Calculated properties

When Ge2 Si1 Sn1 [R3m] ((0001) in-plane biaxial strain of +3%) is calculated with DFT (PBE), the density of electronic states g(E) within roughly 0.2 eV on either side of the Fermi level is 0.071 states/eV per atom, the ΔE vs. the undeformed cell is 17.14 meV atom⁻¹ and the average of the two in-plane principal stresses (tension taken as positive) is 3.464 GPa. When Bi3 Br3 Sb4 [C2/m] is calculated with DFT (PBEsol), the density of electronic states g(E) within roughly 0.2 eV on either side of the Fermi level is 0.432 states/eV per atom. We ran WC on Mn1 Ni1 [R-3m] (remark: not the ground state; doubtful) and found that its density of electronic states g(E) within roughly 0.2 eV on either side of the Fermi level is 1.647 states/eV per atom and its Fermi velocity averaged over the Fermi surface is 2.796 10⁵ m/s. We ran PBE+rVV10L on an atomically thin sheet of Ge1 S2 Se1 Sn1 Te1 (+3% in-plane uniaxial strain perpendicular to the shortest lattice vector) and found that its density of electronic states g(E) within roughly 0.2 eV on either side of the Fermi level is 0.266 states/eV per atom. We ran DFT (PBEsol) on Ag6 In1 Sn1 [P4/mmm] (remark: doubtful) and found that its density of electronic states g(E) within roughly 0.2 eV on either side of the Fermi level is 0.346 states/eV per atom. We ran PW91 on rock-salt TiN and found that its density of electronic states g(E) within roughly 0.2 eV on either side of the Fermi level is 0.426 states/eV per atom and its Fermi velocity averaged over the Fermi surface is 6.989 10⁵ m/s. We ran PW91 on C1 Hf2 Mo1 N2 [Imm2] and found that its density of electronic states g(E) within roughly 0.2 eV on either side of the Fermi level is 0.392 states/eV per atom. We ran PBE+rVV10L on S3 Se1 Sn1 Ta1 [P3m1] and found that its density of electronic states g(E) within roughly 0.2 eV on either side of the Fermi level is 0.338 states/eV per atom. We ran DFT (PBE) on Ge1 Hf2 Si4 Ti1 [Pm] (uniaxially strained by +2.4% along [010], zero transverse strain) and found that its density of electronic states g(E) within roughly 0.2 eV on either side of the Fermi level is 0.473 states/eV per atom, its ΔE vs. the undeformed cell is 5.780 meV atom⁻¹ and its longitudinal stress in uniaxial tension (+) or compression (−) is 4.428 GPa. When fluorite-type CoSi2 is calculated with DFT (PBEsol), the density of electronic states g(E) within roughly 0.2 eV on either side of the Fermi level is 0.341 states/eV per atom and the Fermi velocity averaged over the Fermi surface is 7.545 10⁵ m/s. When Mo1 W1 [Cmm2] is calculated with DFT (LDA), the density of electronic states g(E) within roughly 0.2 eV on either side of the Fermi level is 0.532 states/eV per atom. We ran DFT (r2SCAN) on Pb2 Sn1 Sr1 [P4/mmm] (remark: doubtful) and found that its density of electronic states g(E) within roughly 0.2 eV on either side of the Fermi level is 0.387 states/eV per atom and its Fermi velocity averaged over the Fermi surface is 4.959 10⁵ m/s. We ran optB88-vdW on Al1 Ga3 P2 Sb2 [P3m1] (constrained to the Ga3AlP2As2 lattice) and found that its density of electronic states g(E) within roughly 0.2 eV on either side of the Fermi level is 0.085 states/eV per atom. We ran DFT (r2SCAN) on Pd [Fm-3m] and found that its density of electronic states g(E) within roughly 0.2 eV on either side of the Fermi level is 2.072 states/eV per atom and its Fermi velocity averaged over the Fermi surface is 2.897 10⁵ m/s. When RuCoSi2 [P4/mmm] (at 3 GPa) is calculated with DFT (LDA), the density of electronic states g(E) within roughly 0.2 eV on either side of the Fermi level is 0.455 states/eV per atom. We ran r2SCAN+D3(BJ)-ATM on Cl1 Cu1 P1 Sc1 [R3m] (remark: doubtful) and found that its density of electronic states g(E) within roughly 0.2 eV on either side of the Fermi level is 0.537 states/eV per atom. When Cr1 N2 Ta1 [Imm2] is calculated with DFT (r2SCAN), the density of electronic states g(E) within roughly 0.2 eV on either side of the Fermi level is 0.527 states/eV per atom and the Fermi velocity averaged over the Fermi surface is 2.721 10⁵ m/s. When Co2 Ge1 Ni2 Si3 [Pm] ((001) in-plane biaxial strain of +1.5%) is calculated with DFT (PBEsol), the density of electronic states g(E) within roughly 0.2 eV on either side of the Fermi level is 0.383 states/eV per atom. We ran DFT (PBEsol) on Co1 Fe4 [R-3m] ((0001) in-plane biaxial strain of -3.6%) (remark: doubtful) and found that its density of electronic states g(E) within roughly 0.2 eV on either side of the Fermi level is 1.522 states/eV per atom, its ΔE vs. the undeformed cell is 66.36 meV atom⁻¹ and its average of the two in-plane principal stresses (tension taken as positive) is -32.46 GPa. When Cr1 Mo3 N4 [P-6m2] ((0001) in-plane biaxial strain of -0.8%) is calculated with DFT (PBE), the density of electronic states g(E) within roughly 0.2 eV on either side of the Fermi level is 0.539 states/eV per atom, the ΔE vs. the undeformed cell is 2.764 meV atom⁻¹ and the average of the two in-plane principal stresses (tension taken as positive) is -5.777 GPa. When Ta1 W2 [I4/mmm] is calculated with PBE+SOC, the density of electronic states g(E) within roughly 0.2 eV on either side of the Fermi level is 0.413 states/eV per atom and the Fermi velocity averaged over the Fermi surface is 7.628 10⁵ m/s. We ran DFT (PBE) on C2 Cr1 Mo1 [R-3m] and found that its density of electronic states g(E) within roughly 0.2 eV on either side of the Fermi level is 0.508 states/eV per atom, its Fermi velocity averaged over the Fermi surface is 3.719 10⁵ m/s, its spin polarization near the Fermi level is 28.61 % and its maximum atom-resolved spin moment is 1.842 μ_B. We ran r2SCAN+rVV10 on shandite-type Rh3Pb2Se2 and found that its density of electronic states g(E) within roughly 0.2 eV on either side of the Fermi level is 0.440 states/eV per atom. When Li2 Mg1 Mn1 Pd4 [R-3m] ((0001) in-plane biaxial strain of -3.6%) is calculated with DFT (PBE), the density of electronic states g(E) within roughly 0.2 eV on either side of the Fermi level is 0.236 states/eV per atom, the spin polarization near the Fermi level is -3.74 % and the maximum atom-resolved spin moment is 3.960 μ_B. We ran LDA (VWN) on Se4 Sn1 V1 [P-3m1] ((0001) in-plane biaxial strain of -3.6%) (remark: doubtful: the average over energy may be far from the value at the Fermi level itself, and can even change the other way) and found that its density of electronic states g(E) within roughly 0.2 eV on either side of the Fermi level is 0.412 states/eV per atom. When As1 In4 N3 [Amm2] ((010) in-plane biaxial strain of -2%) is calculated with DFT (PBEsol), the density of electronic states g(E) within roughly 0.2 eV on either side of the Fermi level is 0.124 states/eV per atom. We ran DFT (PBE) on Pd1 Pt1 Si2 [Pmn21] (+3.38% [001]/[100] shear strain) and found that its density of electronic states g(E) within roughly 0.2 eV on either side of the Fermi level is 0.237 states/eV per atom. When Al1 Au2 Sn1 [P-6m2] (uniaxial [0001] strain of -2.25%) is calculated with WC, the density of electronic states g(E) within roughly 0.2 eV on either side of the Fermi level is 0.290 states/eV per atom and the Fermi velocity averaged over the Fermi surface is 10.70 10⁵ m/s. When Mo2 Ni1 [Fm-3m] is calculated with DFT (PBEsol), the density of electronic states g(E) within roughly 0.2 eV on either side of the Fermi level is 1.293 states/eV per atom. We ran DFT (PBE) on C4 Ta3 Ti1 [Pmmm] (remark: doubtful: the k-mesh, or the interpolation on it, may be too coarse) and found that its density of electronic states g(E) within roughly 0.2 eV on either side of the Fermi level is 0.334 states/eV per atom. When Co1 Fe2 Ni3 Pt2 [Pmm2] is calculated with DFT (r2SCAN), the density of electronic states g(E) within roughly 0.2 eV on either side of the Fermi level is 0.410 states/eV per atom, the spin polarization near the Fermi level is -31.11 % and the maximum atom-resolved spin moment is 3.228 μ_B. When MgHg2ZnO4 [Pmmm] is calculated with BLYP, the density of electronic states g(E) within roughly 0.2 eV on either side of the Fermi level is 0.131 states/eV per atom.